- Si(100)-(2×1), with one OH and one H on each dimer, and every OH on the same side of the row, band of the rock of CH3 bonded to C (mixed with the rock of CH3 bonded to N; C-C stretch of CH3 bonded to C; the highest in wavenumber of 3 such; 4 modes per cell) at the reacting site after the step O-H* + Hf(NEtMe)4 → O-Hf(NEtMe)3* + HNEtMe, 1.2 nm² cell: rev-vdW-DF2 (remark: not checked against measurements; the product may have lower forms) per-cell infrared absorption intensity for light polarized normal to the surface 8.5 km/mol